We ran HSE06+D3 on Mg2Al2S3Te2 (P-3m1) and found that its volume is 23.9 Å³ per atom. We ran DFT-PBEsol on IrF4 (Fdd2) (at 5 GPa) and found that its volume is 11.7 Å³ per atom. When CdHg2ZnTe4 (I-4) ((001) biaxial strain, ε = +0.8%) is calculated with Stillinger-Weber (force field), the volume is 32.6 Å³ per atom. We ran EAM (force field) on Ta6Mo (I4/mmm) and found that its volume is 17.6 Å³ per atom.